Computed values

1,3-CHD* → cyclo[CH2CHCHCHCHCH]* + H* on the Ir(100) surface, chd: 1,3-cyclohexadiene by RPBE//rev-vdW-DF2 (remark: not checked against measurements) → energy of reaction with all species adsorbed separately -0.76 eV
amorphous gallium-zinc oxide (1:2 Ga:Zn), Zn atom (bonded to 4 O at 1.87 to 2.03 Å), pristine structure from quench run 3 by HSE06 on r²SCAN geometries (remark: such values missed their lab check; a learned potential made the glass; the sign means little, as η is near 1) → QCC C_Q for Zn-67 -16.6 MHz
Pt_3 on F-terminated TiN(111), F filling every site of the next N layer, best structure found, including reacted configurations by DFT-PBEsol (remark: the same calculation in r2SCAN+rVV10 missed its lab check; it reacts with the surface, and a lower structure may well be missing; the program warned about an electronic state; an idealized termination) → per-atom atomisation energy of the adsorbed cluster into gas-phase atoms, leaving the clean slab 5.02 eV
reaction SiH3Cl* → SiH3* + Cl* on Ni-terminated δ-Ni2Si(100) (axes b < a < c) precovered with 5.7 Cl per nm², cell cross-section 1.05 nm^2 by RPBE//rev-vdW-DF2 (remark: not checked against measurements; the layer rearranges into a higher form than its reference, and a lower one may exist) → energy of reaction with all species adsorbed separately 0.15 eV
HfF4(100) with a single HfF4 unit added, reaction Hf* + 4 F* + 4 SiBr4(g) → HfBr4(g) + 4 SiFBr3(g) at the added Hf atom (originally bonded to 6 F), 1.52 nm^2 surface supercell by ωB97M-V//r²SCAN+rVV10 (remark: r2SCAN+rVV10 missed its lab check on which materials etch) → overall reaction energy, normalised to the number of atoms removed 0.79 eV
PH3 adsorbed on α-cristobalite SiO2(101) with 4.9 Si-H per nm², coverage 0.61 per nm², intact by r²SCAN+rVV10 → E_def,surf 0.00 eV, E_def(adsorbate) 0.00 eV, E_int between the deformed adsorbate and surface -0.18 eV, E_ads,nl (nonlocal dispersion part of the adsorption energy) -0.11 eV, change in zero-point vibrational energy on adsorption 0.03 eV, maximum adsorbate vibrational wavenumber (harmonic approximation) 2421 1/cm
the reaction CO2* → CO* + O* on Al/Cu-terminated η2-CuAl(001) (axes b < c < a) by harmonic transition-state theory on RPBE//rev-vdW-DF2 → log₁₀ of the forward rate constant kf (s⁻¹) at 200 °C 6.5, log₁₀ of the forward rate constant kf (s⁻¹) at 300 °C 7.8, log₁₀ of the forward rate constant kf (s⁻¹) at 400 °C 8.6, log10 kb (s⁻¹ per site, unit coverages) at 300 °C 6.4, log10 of the reactive sticking probability at 300 °C -2.3
dissociation of adsorbed RhCl(CO)2 into adsorbed Rh(CO)2 and Cl on Rh(100) by harmonic transition-state theory on RPBE//rev-vdW-DF2 (remark: it probably has a faster way to split) → log₁₀ of the forward rate constant kf (s⁻¹) at 200 °C 10.9, log₁₀ of the forward rate constant kf (s⁻¹) at 300 °C 11.2, log₁₀ of the forward rate constant kf (s⁻¹) at 400 °C 11.3, log10 kb (s⁻¹ per site, unit coverages) at 300 °C 7.6, log10 of the reactive sticking probability at 300 °C 0.0
wurtzite AlN (P63mc), Li on Al's site next to Mg on Al's site, charge -1, spin 1, about Cs symmetry, nucleus: Al with 4 N at 1.84 to 1.90 Å, 3.87 Å from the atom with the most spin, mean of 2 alike by r²SCAN on HSE06 geometries (remark: the isotropic part lacks core polarization) → ²⁷Al Fermi contact coupling A_iso -13.1 MHz, ²⁷Al dipolar hyperfine coupling b (A∥ = a_iso + 2b) 0.43 MHz
HI* on N(CH3)2-precovered Mo(110), 4.5 N(CH3)2 nm⁻², cell cross-section 1.12 nm^2 by optB88-vdW//rev-vdW-DF2 (remark: the same calculation in rev-vdW-DF2 missed its lab check on clean surfaces; the layer rearranges into a higher form than its reference, and a lower one may exist; an adsorbed state may be short-lived) → E_ads − E_ads(clean surface), positive if weaker 0.39 eV
elementary step SiH3Cl* → SiH2Cl* + H* on CoSi(100) (Co/Si termination, CO precoverage 3.4 nm⁻²), cell cross-section 1.17 nm^2 by harmonic transition-state theory on RPBE//rev-vdW-DF2 (remark: it may split as it lands) → log₁₀ of the forward rate constant kf (s⁻¹) at 200 °C 10.2, log₁₀ of the forward rate constant kf (s⁻¹) at 300 °C 10.7, log₁₀ of the forward rate constant kf (s⁻¹) at 400 °C 11.2
SiH2I at Si-terminated MoSi2(112) (tetragonal polymorph) precovered by 4.0 N(CH3)2 per nm², cell cross-section 1.24 nm^2 by RPBE//rev-vdW-DF2 (remark: the same calculation in rev-vdW-DF2 missed its lab check on clean surfaces) → formation energy w.r.t. SiH4(g) + HI(g) + H2(g) -0.06 eV, E_ads − E_ads(clean surface), positive if weaker 1.07 eV